In7AlAs5Sb3 [No. 6], neutral In_As (site 3 of 5), periodic cell with 32 atoms | PBEsol+D3(BJ) (remark: doubtful) | total magnetic moment per cell 0.295 Bohr magnetons | largest local spin magnetic moment μ_spin 0.074 Bohr magnetons
Pt3CdO6 [No. 65], Ag_Cd, 1/4 substitution | DFT-PBEsol (remark: doubtful) | total magnetic moment per cell 0.087 Bohr magnetons | largest local spin magnetic moment μ_spin 0.032 Bohr magnetons